Simulation summary

## Ba2TiRuO6 (space group P4/mmm)
PBE results
remark: doubtful
maximum site-projected spin moment: 0.472 Bohr magnetons

## ZnCrF6 (space group R-3)
PBEsol results
maximum site-projected spin moment: 1.880 Bohr magnetons

## Pb2CuTeO6 (space group I4/m), -1% biaxial strain parallel to (001)
r2SCAN results
maximum site-projected spin moment: 0.679 Bohr magnetons
total energy per atom referenced to zero strain: 1.798 meV/atom
average in-plane stress (tensile positive): -2.235 GPa

## Ba2Co2O5 (space group Ima2)
PBE+U results
maximum site-projected spin moment: 2.620 Bohr magnetons